{"compound": "TiSn2Se6", "system": "sheet", "method": "r2SCAN", "electron affinity [eV]": 5.72}
{"compound": "WMoS3Te", "system": "2D sheet", "method": "PBEsol", "remark": "doubtful", "electron affinity [eV]": 4.48}
{"compound": "SnZnSe2", "system": "2D sheet, under an in-plane biaxial strain of +3.6%", "method": "LDA", "remark": "doubtful", "electron affinity [eV]": 4.98}
{"compound": "SnMoS4", "system": "2D sheet, under an in-plane biaxial strain of +0.8%", "method": "PBEsol", "electron affinity [eV]": 5.84}
{"compound": "Au2BrI", "system": "2D sheet", "method": "HSEsol", "remark": "doubtful", "electron affinity [eV]": 5.02}
{"compound": "ZnI2", "system": "sheet", "method": "LDA", "electron affinity [eV]": 4.23}
{"compound": "InSe", "system": "sheet", "method": "PBEsol+D3(BJ)", "electron affinity [eV]": 4.18}
{"compound": "indium monofluoride (InF)", "system": "2D sheet", "method": "r2SCAN", "electron affinity [eV]": 2.95}
{"compound": "As5P", "system": "sheet", "method": "LDA", "remark": "doubtful", "electron affinity [eV]": 4.08}
{"compound": "ZrSnSSe3", "system": "2D sheet", "method": "HSE06", "electron affinity [eV]": 5.91}
{"compound": "WMoS3Se", "system": "sheet, -2% uniaxial strain in its plane, at right angles to a shortest lattice vector", "method": "HSE06", "remark": "doubtful", "electron affinity [eV]": 4.02}
{"compound": "C3NH5Cl", "system": "2D sheet", "method": "HSEsol", "electron affinity [eV]": 2.07}
{"compound": "thallium fluoride (TlF)", "system": "2D sheet", "method": "LDA", "electron affinity [eV]": 2.44}
{"compound": "USbAsO6", "system": "2D sheet, under an in-plane biaxial strain of +3%", "method": "HISS", "remark": "doubtful", "electron affinity [eV]": 2.87}
{"compound": "AgP2BiSe6", "system": "2D sheet", "method": "LDA", "remark": "doubtful", "electron affinity [eV]": 4.55}
{"compound": "Sb2SeS2", "system": "2D sheet, under an in-plane biaxial strain of +3%", "method": "PBEsol", "electron affinity [eV]": 4.56}
{"compound": "WS2", "system": "sheet, +1% biaxial strain in its plane", "method": "r2SCAN", "electron affinity [eV]": 4.17}
{"compound": "SnHfS2Se2", "system": "2D sheet", "method": "r2SCAN", "electron affinity [eV]": 6.20}
{"compound": "vanadium(III) chloride (VCl3)", "system": "2D sheet", "method": "r²SCAN+rVV10", "electron affinity [eV]": 6.10}
{"compound": "SbTeCl", "system": "2D sheet", "method": "PBEsol", "remark": "doubtful", "electron affinity [eV]": 3.92}
{"compound": "Ge2SeTe", "system": "sheet, -0.75% biaxial strain in its plane", "method": "N12-SX", "remark": "doubtful: it relaxed to a cell whose proportions differ from the given one's by over 8%", "electron affinity [eV]": 3.10}
{"compound": "Sb2S3", "system": "sheet, +1.6% uniaxial strain along a shortest lattice vector, other dimensions held", "method": "PBEsol+D3", "electron affinity [eV]": 4.38}
{"compound": "SnInSbTe4", "system": "sheet", "method": "HSE06", "remark": "doubtful", "electron affinity [eV]": 4.80}
{"compound": "cadmium bromide (CdBr2)", "system": "2D sheet, -1% in-plane uniaxial strain perpendicular to the shortest lattice vector", "method": "PBEsol", "electron affinity [eV]": 3.82}